Simulation summary

* MnFeGe (Pmmn): LDA (VWN) net magnetic moment 1.54 μB/atom
* CaCu2Se2 (P-3m1): PBEsol+D3(BJ) calculated band gap 0.83 eV